{"compound": "Na4I3F", "space_group": "Pm-3m", "method": "PBEsol", "remark": "doubtful: the cell and its end members may not have kept one structure", "mixing enthalpy with respect to Fm-3m NaI and Fm-3m NaF [meV per atom]": 191.4}
{"compound": "Na2IF", "space_group": "P4/mmm", "method": "WC", "remark": "doubtful: it includes the strain energy of another functional's geometry", "mixing enthalpy with respect to Fm-3m NaI and Fm-3m NaF [meV per atom]": 323.7}